DFT results

Within r2SCAN+rVV10, CsTa8Ru4S2 [Cmcm] (remark: the magnetic order is undecided) is found to have a highest magnetic moment on any atom of 0.27 μB, a spontaneous magnetization of 0.05 T, a modulus of the electron spin polarization P(EF) of 8 % and an E(lowest non-FM order) − E(FM) of 0.0 meV per magnetic atom.
Within HSE06 hybrid DFT, Li3La5Bi3FeV4O24 [P1] (remark: the magnetic order is undecided) is found to have a highest magnetic moment on any atom of 3.93 μB, a spontaneous magnetization of 0.00 T and an E(lowest non-FM order) − E(FM) of -49 meV per magnetic atom.